Calculated properties

| Formula | System | Method | Mo height above the topmost atoms of the clean surface [angstrom] | Mo displacement from the ideal lattice site [angstrom] | Closest molybdenum–silicon contact distance [angstrom] | Partial charge on Mo from Bader analysis [e] | Maximum host-atom displacement [angstrom] |
|---|---|---|---|---|---|---|---|
| molybdenum replacing one titanium atom 4.6 Å below the C54 TiSi2(131) surface terminated by silicon and titanium | axes a < b < c | rev-vdW-DF2 | -4.59 | 0.01 | 2.55 | 0.14 | 0.04 |